Calculated properties

Al$_2$CNOSc (space group R$\bar{3}$m) by r²SCAN → one-dimensional rms displacement of Sc atoms at 298 K 0.068 Å, one-dimensional rms displacement of Al atoms at 298 K 0.058 Å, one-dimensional rms displacement of C atoms at 298 K 0.063 Å, one-dimensional rms displacement of O atoms at 298 K 0.068 Å, one-dimensional rms displacement of N atoms at 298 K 0.061 Å
intermetallic CuAuGa$_4$ (space group P4/mmm) by r²SCAN → one-dimensional rms displacement of Cu atoms at 298 K 0.104 Å, one-dimensional rms displacement of Au atoms at 298 K 0.109 Å, one-dimensional rms displacement of Ga atoms at 298 K 0.106 Å